Calculated properties

| crystal | case | theory | remark | lg of the hydroxylated Si/SiO2 uptake rate ratio at 150 °C | lg of the hydroxylated Si/SiO2 uptake rate ratio at 250 °C | lg of the hydroxylated Si/SiO2 uptake rate ratio at 350 °C |
|---|---|---|---|---|---|---|
| Si(100)-(2×1), with one OH and one H on each dimer, and every OH on the same side of the row versus amorphous SiO2 with 4.1 OH per nm² | initial uptake of bis(cyclopentadienyl)ruthenium with no inhibitor, precursor at 10 Pa | transition-state theory on HSE06-D3(BJ)//r²SCAN+rVV10 (no better than guessing on published processes) | r2SCAN+rVV10 missed its lab check on sticking probabilities; first steps on ideal surfaces, not a film's selectivity; one patch of a glass that a learned potential made; the slab has a lower form; this approach missed its lab check on selectivity; uptake on hydroxylated Si may be too high | -4.0 | -4.0 | -4.0 |